Calculated properties

| Compound | Symmetry | Functional | Result |
|---|---|---|---|
| Sc3B4Se | R-3m | DFT-PBEsol | density 4.47 g/cc; decomposition energy (negative if stable) 102 meV/atom; N(EF) 0.38 per eV per atom |
| Mg-Hg compound MgHg6 | R-3 | DFT-r2SCAN | density 11.74 g/cc; cohesive energy per atom 0.68 eV per atom; N(EF) 0.31 per eV per atom |